According to r2SCAN+rVV10, the etch step (*O)2SiF2 + HF(g) + H2O(g) → (*O)SiF3 + *OH + H2O(g) (HF breaking the Si-O back bond, with H2O as the proton's relay; once the site has reacted with 1 HF) on α-cristobalite SiO$_2$(101) with an F coverage of 4.9 nm⁻² (1.63 nm² supercell) has a QTAIM charge of the reacting Si atom in the transition state of 3.39 e and a QTAIM charge of the reacting F atom in the transition state of -0.85 e.